Computed values

According to mBEEF, the (001) surface of Y2Al3Si2 (space group C2/m) (19.3 Å film) has a work function of 3.9 eV.
According to EV93, a freestanding sheet of molybdenum ditelluride (space group P-6m2, No. 187) (4-layer slab) has a hole mass (harmonic mean over directions) of 0.659 m_e.
According to DD-r2SCANH, beryllium selenide (space group P-3m1, No. 164) has a computed widest gap near the Fermi level of 4.514 eV and a computed gap between filled and empty levels of 4.514 eV. As measured, BeSe (adamantine, F-43m) has a band gap of 4.3 eV (300 K).
At the r2SCAN+rVV10 level, a neutral nickel antisite on the iron site (NiFe) in Fe-Rh-Ni compound Fe4Rh4Ni5 (space group P-1, No. 2) (periodic cell with 26 atoms) shows a density of states within about 0.4 eV of the Fermi level of 0.764 states/eV per atom, a spin polarisation near the Fermi level of -37.27 %, a net spin moment of the cell of 36.56 μB and a largest spin moment on one atom of 3.261 μB.
According to DFT (r2SCAN), a (11-20)-oriented surface of zirconium tungsten carbide Zr2W2C3 (space group R-3m, No. 166) (7.8 Å thick layer) has a computed band gap of 0.0 eV.
At the MACE-MPA-0 (machine-learned potential) level, the Mn-Ga compound Mn2Ga3 (space group P4/m, No. 83) shows a volume of 14 Å³ per atom.
According to DFT (r2SCAN), the (010) surface of Hf2S3 (space group C2/m) (15.9 Å film) has a density of states within about 0.2 eV of the Fermi level of 0.373 states/eV per atom.
At the DFT (PBEsol) level, an InAlBP3(11-20) slab (space group P3m1, No. 156) (3.7 Å thick layer) shows an ionization potential of 5.6 eV.
According to MACE-MPA-0 (machine-learned potential), the palladium manganese nickel sulfide Pd6MnNiS8 (space group P2/m, No. 10) has a volume of 18 Å³ per atom.
At the r2SCAN+rVV10 level, bismuth replacing silicon (BiSi) in hafnium tungsten silicide HfWSi (space group Pnma, No. 62) (1 out of 8) (remark: doubtful: it includes the strain energy of another functional's geometry) shows a substitution energy of 3.8 eV.
At the PET-OMat-S (machine-learned potential) level, GeSi3C (space group R-3m, No. 166) shows an elastic constant C44 of 53.71 GPa, a Poisson's ratio (Hill average) of 0.221, a longitudinal speed of sound in a polycrystal of 7.210 km/s, a transverse speed of sound in a polycrystal of 4.317 km/s and an elastic Debye temperature of 549.0 K.
According to r2SCAN+D3(BJ)-ATM, the potassium gold sulfide KAuS3 (space group C2/c, No. 15) (remark: doubtful) has a hole mass (harmonic mean over directions) of 1.286 m_e.
At the DFT (PBEsol) level, ordered In0.875Ga0.125Te (space group C2, No. 5) shows a lattice constant a of 10.86 Å, a lattice constant b of 8.314 Å and a lattice constant c of 10.86 Å.
At the hybrid DFT (HSE06) level, germanium selenide (space group Imm2, No. 44) shows a lattice constant a of 3.732 Å, a lattice constant b of 14.25 Å, a lattice constant c of 5.878 Å, a density of 4.832 g/cm³, a mean distance to the nearest neighbour of 2.554 Å and a shortest distance between two atoms of 2.525 Å. When GeSe (Pnma) is measured, the density is 5.6 g/cm³.
At the r2SCAN+D3(BJ) level, TaNb5C3Se6 (space group Cm) shows a volume of 17 Å³ per atom.
According to r2SCAN+D3(BJ), Ga4Se3S (space group C2/m) has an energy of formation of -0.7 eV per atom.
According to mTASK, a W2MoSiC4(11-20) slab (space group P3m1, No. 156) (6.2 Å thick layer) (remark: doubtful: the cells may differ in a second way, such as a distortion that only some of them made, so their differences needn't come from the stated change) has a density of states within about 0.2 eV of the Fermi level of 0.252 states/eV per atom.
According to WC, the (110) surface of RbKCdO2 (space group I4mm) (8.5 Å film) has an electron affinity of 1.9 eV.
At the DFT (PBEsol) level, ordered Hf0.5Zr0.5Ir2 (space group F-43m, No. 216) shows a density of states within about 0.4 eV of the Fermi level of 0.947 states/eV per atom, a shear modulus (Hill average) of 139.9 GPa, a Young's modulus (Hill average) of 358.8 GPa, an elastic constant C11 of 421.2 GPa, an elastic constant C12 of 201.6 GPa and an elastic constant C44 of 164.4 GPa.
According to SG4, a neutral In-on-P antisite (site 3 of 3) in In5AlN3P3 (space group P3m1) (36-atom cell) has a density of states within about 0.4 eV of the Fermi level of 0.159 states/eV per atom.
According to hybrid DFT (HSE06), a neutral P vacancy (site 4 of 4) in GaAl7P4As4 (space group P1) (32-atom cell) has a computed gap between filled and empty levels of 0.000 eV.
At the TPSS level, hafnium replacing ruthenium (HfRu) in Ru-Al compound RuAl2 (space group I4/mmm, No. 139) (1 out of 9) (remark: doubtful: the moment doesn't fit the electron count, so bands are partly filled on this k-mesh) shows a net spin moment of the cell of 0.629 μB and a largest spin moment on one atom of 0.199 μB.
At the WC level, a Zr6B2CS3(100) slab (space group C2/m, No. 12) (22.5 Å thick layer) shows a density of states within about 0.2 eV of the Fermi level of 0.342 states/eV per atom.
According to DFT (PBEsol), AcMnOTe2 (space group C2/m, No. 12) (remark: not the ground state) has a density of states within about 0.4 eV of the Fermi level of 0.352 states/eV per atom, a spin polarisation near the Fermi level of 33.38 % and a largest spin moment on one atom of 3.693 μB.
At the hybrid DFT (HSE06) level, tin replacing germanium (SnGe) (6-fold site) in lanthanum osmium germanide LaOsGe3 (space group I4mm, No. 107) (dopant: Sn, 6.67%) shows a density of states within about 0.4 eV of the Fermi level of 0.296 states/eV per atom.
According to DFT (r2SCAN), a neutral titanium vacancy defect (VTi) in titanium tin oxide Ti6Sn2O (space group P-3m1, No. 164) (27-atom simulation cell, with respect to the elemental phases) has a defect formation energy of 1.5 eV.
According to DFT (PBEsol), a (110)-oriented surface of magnesium silver phosphide MgAgP (space group F-43m, No. 216) (4.3 Å thick layer) has an ionization potential of 4.0 eV.
According to DFT-LDA, a (001)-oriented surface of Cu-Al compound Cu2Al (space group Cmcm, No. 63) (4.2 Å thick layer) has a density of states within about 0.2 eV of the Fermi level of 0.483 states/eV per atom.
According to r2SCAN+D3(BJ), Ga substituting for Hg in MgHgZn2Te4 (space group I-4) (1 in 4) has a computed gap between filled and empty levels of 0.000 eV.
According to optPBE-vdW, ordered CsK0.5Rb0.5Te0.5Se2.5 (space group Cm, No. 8) has a volume of 37 Å³ per atom.
At the DFT (r2SCAN) level, a (110)-oriented surface of strontium calcium silicide SrCaSi (space group F-43m, No. 216) (7.8 Å thick layer) shows an electron affinity of 2.9 eV.
At the DFT (PBEsol) level, a (010)-oriented surface of molybdenum cobalt nickel silicide Mo3CoNi2Si3 (space group Imm2, No. 44) (6.1 Å thick layer) shows a surface energy of 2.1 J/m².